With r2SCAN+rVV10, we obtain for La2TeS (R-3m) a permittivity at 633 nm (ε1) of -1.2 and a permittivity at 633 nm (ε2) of 3.1. Calculations on Sc6Ni5 (Immm) with r²SCAN yield a permittivity at 633 nm (ε1) of -0.76 and a permittivity at 633 nm (ε2) of 8.6. With r²SCAN, we obtain for BaPd₂Au₁₀ (Fmmm, #69) a permittivity at 633 nm (ε1) of -4.6 and a permittivity at 633 nm (ε2) of 15. Calculations on Sr₃Zn₄Si₄ (Immm, #71) with r²SCAN yield a permittivity at 633 nm (ε1) of 11 and a permittivity at 633 nm (ε2) of 12. With r²SCAN, we obtain for Mn₃Co (P4/mmm, #123) a permittivity at 633 nm (ε1) of 8.8 and a permittivity at 633 nm (ε2) of 20. With r²SCAN, we obtain for LuRh₃B₂ (P6/mmm, #191) a permittivity at 633 nm (ε1) of -1.1 and a permittivity at 633 nm (ε2) of 15. Calculations on VCrMnRu (F4̄3m, #216) with r²SCAN yield a permittivity at 633 nm (ε1) of 14 and a permittivity at 633 nm (ε2) of 31. With r²SCAN, we obtain for HfZrCu (P4/mmm, #123) a permittivity at 633 nm (ε1) of -0.64 and a permittivity at 633 nm (ε2) of 21. Calculations on Cs₂MgInSb₂ (Ibam, #72) with r2SCAN+rVV10 yield a permittivity at 633 nm (ε1) of 9.5 and a permittivity at 633 nm (ε2) of 11. Calculations on Li₈Hg₂In (R3̄m, #166) with r²SCAN yield a permittivity at 633 nm (ε1) of -13 and a permittivity at 633 nm (ε2) of 3.7. With r2SCAN+rVV10, we obtain for Y₆BiSb₂Se₃ (C2/m, #12) a permittivity at 633 nm (ε1) of 5.7 and a permittivity at 633 nm (ε2) of 5.8. With r²SCAN, we obtain for MgRhAl₁₁ (C2/m, #12) a permittivity at 633 nm (ε1) of -27 and a permittivity at 633 nm (ε2) of 32. Calculations on ScCo₃GeC (P6/mmm, #191) with r²SCAN yield a permittivity at 633 nm (ε1) of 2.8 and a permittivity at 633 nm (ε2) of 23. Calculations on CuInTiS₄ (Imma, #74) with r²SCAN yield a permittivity at 633 nm (ε1) of 2.9 and a permittivity at 633 nm (ε2) of 8.0. Calculations on CaCo4Sn2Ge4 (I-42m) with r²SCAN yield a permittivity at 633 nm (ε1) of 17 and a permittivity at 633 nm (ε2) of 25. Calculations on Cu₂Sn (P4/nmm, #129) with r²SCAN yield a permittivity at 633 nm (ε1) of -12 and a permittivity at 633 nm (ε2) of 10. Calculations on Ca₄Y₃ScSe₈ (R3̄m, #166) with r²SCAN yield a permittivity at 633 nm (ε1) of 0.07 and a permittivity at 633 nm (ε2) of 1.7. Calculations on Ba3Ag4Ge2 (C2/m) with r²SCAN yield a permittivity at 633 nm (ε1) of -6.4 and a permittivity at 633 nm (ε2) of 14. Calculations on LaPtAgSn₂ (P4/nmm, #129) with r²SCAN yield a permittivity at 633 nm (ε1) of 2.2 and a permittivity at 633 nm (ε2) of 16. Calculations on V₃GaN (Pm3̄m, #221) with r²SCAN yield a permittivity at 633 nm (ε1) of 6.8 and a permittivity at 633 nm (ε2) of 22. With r²SCAN, we obtain for AuP₂ (C2/c, #15) a permittivity at 633 nm (ε1) of 9.3 and a permittivity at 633 nm (ε2) of 7.4. With r²SCAN, we obtain for Y₃ZrCu₄ (P4/mmm, #123) a permittivity at 633 nm (ε1) of -2.5 and a permittivity at 633 nm (ε2) of 9.0. With r²SCAN, we obtain for BaRh2Sb2 (P4/nmm) a permittivity at 633 nm (ε1) of -1.6 and a permittivity at 633 nm (ε2) of 11. With r²SCAN, we obtain for SrCu4SbP2 (P4/mmm) a permittivity at 633 nm (ε1) of -1.4 and a permittivity at 633 nm (ε2) of 7.6. Calculations on AlB2-type CrB₂ (P6/mmm, #191) with r²SCAN yield a permittivity at 633 nm (ε1) of 0.77 and a permittivity at 633 nm (ε2) of 24. With r2SCAN+rVV10, we obtain for SiBiP (P3m1) a permittivity at 633 nm (ε1) of 7.2 and a permittivity at 633 nm (ε2) of 3.0. With r²SCAN, we obtain for ZnZr₄N₂S (P6̄m2, #187) a permittivity at 633 nm (ε1) of -4.9 and a permittivity at 633 nm (ε2) of 17. With r²SCAN, we obtain for Zr₅CS₅ (C2/m, #12) a permittivity at 633 nm (ε1) of -2.5 and a permittivity at 633 nm (ε2) of 14. Calculations on MgIn₈Ga₆ (R3̄, #148) with r²SCAN yield a permittivity at 633 nm (ε1) of -28 and a permittivity at 633 nm (ε2) of 28. With r²SCAN, we obtain for Zr₂Rh₃In₂ (R3̄m, #166) a permittivity at 633 nm (ε1) of 4.1 and a permittivity at 633 nm (ε2) of 20. Calculations on Ba3Pt2Zn3 (Cmcm) with r²SCAN yield a permittivity at 633 nm (ε1) of -7.1 and a permittivity at 633 nm (ε2) of 14. Calculations on MgIrGa₄ (Pmma, #51) with r²SCAN yield a permittivity at 633 nm (ε1) of 13 and a permittivity at 633 nm (ε2) of 30.